Simulation summary

crystal, space group, theory, result
orthorhombic MnNi2S4, No. 74, r²SCAN, magnetization 0.32 T; spin polarization of the density of states at the Fermi level 92 %
cubic Co4MnNb, No. 216, r²SCAN, magnetization 1.46 T; spin polarization of the density of states at the Fermi level -34 %
Co3Ga, I4/mmm, r²SCAN, magnetization 1.24 T; spin polarization of the density of states at the Fermi level -42 %
RbBaCrO4, Pnma, r²SCAN+U, magnetization 0.096 T